First-principles data

Q: What does r2SCAN give for PrNiGa (Pnma)?
A: The Pr 5d electron count per atom (filled states) is 2.4, the centroid of the occupied Pr 5d PDOS (EF = 0) is -2.20 eV, the Ni 3d electron count per atom (filled states) is 8.8, the centroid of the occupied Ni 3d PDOS (EF = 0) is -1.82 eV, the Ga 4s electron count per atom (filled states) is 1.2 and the centroid of the occupied Ga 4s PDOS (EF = 0) is -6.54 eV.

Q: What does HSE06 give for alluaudite-type AgMn3(H2AsO4)(AsO4)2?
A: The calculated bandgap is 3.0 eV.